Computed values

Formula  Space group  Theory  Remark  Result
MgCrC2O6  C2/c  r2SCAN+U+rVV10  -  maximum local magnetic moment 2.38 μB; saturation magnetic polarisation J_s 0.00 T; energy gain of the FM state over the most stable alternative spin configuration -13 meV per magnetic atom
TiV2O6  C2/m  r2SCAN+U  -  maximum local magnetic moment 0.78 μB; saturation magnetic polarisation J_s 0.00 T; energy gain of the FM state over the most stable alternative spin configuration -2 meV per magnetic atom
Y4O5  P2  DFT-r2SCAN  the magnetic order is undecided  maximum local magnetic moment 0.70 μB; saturation magnetic polarisation J_s 0.02 T; energy gain of the FM state over the most stable alternative spin configuration 0.0 meV per magnetic atom
CuF3  R-3c  r2SCAN+U+rVV10  -  maximum local magnetic moment 1.19 μB; saturation magnetic polarisation J_s 0.00 T; energy gain of the FM state over the most stable alternative spin configuration -111 meV per magnetic atom
ErFe4Ge2  P42/mnm  DFT-r2SCAN  4f moments left out  maximum local magnetic moment 2.69 μB; saturation magnetic polarisation J_s 1.10 T; abs((N_↑ − N_↓)/(N_↑ + N_↓)) at E_F 25 %; energy gain of the FM state over the most stable alternative spin configuration 38 meV per magnetic atom
TiW2O7  Pnna  r2SCAN+U+rVV10  the magnetic order is undecided  maximum local magnetic moment 0.46 μB; saturation magnetic polarisation J_s 0.21 T; energy gain of the FM state over the most stable alternative spin configuration 0.0 meV per magnetic atom
TiAs  Fm-3m  r2SCAN+rVV10  -  maximum local magnetic moment 0.36 μB; saturation magnetic polarisation J_s 0.00 T; abs((N_↑ − N_↓)/(N_↑ + N_↓)) at E_F 0.00 %; energy gain of the FM state over the most stable alternative spin configuration -6 meV per magnetic atom
CuV3Se6  P-1  DFT-r2SCAN  -  maximum local magnetic moment 1.59 μB; saturation magnetic polarisation J_s 0.23 T; abs((N_↑ − N_↓)/(N_↑ + N_↓)) at E_F 70 %